DFT results

Within HSE06 ΔSCF on r2SCAN geometries, a Zn atom (neighbours O at 1.90, 1.91 and 1.97 Å; H at 1.78 Å; nearest metal Zn at 2.78 Å; 1.78 Å from the defect) at an O vacancy holding one H (charge +1; as H on metal; the missing O was bonded to 1 In and 3 Zn; nearest metals Zn at 1.9 Å, In at 1.9 Å, Zn at 2.0 Å, Zn at 3.1 Å and Zn at 3.2 Å) in low-density amorphous structure of InGaZnO₄ at 4.75 grams per cubic centimetre (remark: not checked against measurements; a learned potential made the glass; without the cell's charged background, about 0.2 eV higher per unit of positive charge) is found to have a Zn 2p core-level shift (CLS) from the mean Zn binding energy in the pristine film of -0.03 eV.